{"formula": "otherwise H-passivated Si(001)-(2×1) surface", "case": "band of the symmetric N-H stretch of NH2 bonded to Ge (one mode per cell) at the reacting site after the step NH3(g) → NH2* + H* (at the two atoms of one dimer (bare Ge and bare Ge)), 2.4 nm² per periodic cell", "xc": "r2SCAN+rVV10", "remark": "the product may have lower forms", "band position (harmonic approximation) [cm⁻¹]": 3471, "anharmonic vibrational frequency in the Morse approximation [cm⁻¹]": 3313, "harmonic vibrational frequency upon H-to-D isotopic substitution [cm⁻¹]": 2508}
{"formula": "α-cristobalite SiO2(101) with 4.9 single silanols per nm²", "case": "band of the O-H stretch of OH bonded to Si (2 modes per cell) at the reacting site before the step O-H* + Si(nPr)Cl3 → O-SiCl3* + C3H8, 1.6 nm² cell", "xc": "PBEsol", "remark": "such values missed their lab check in r2SCAN+rVV10", "intensity-weighted band centre (harmonic) [cm⁻¹]": 3588}